First-principles data

Ga4Rh4La3 [Immm, no. 71]
functional: DFT-PBEsol
ΔH_f: -0.75 eV/atom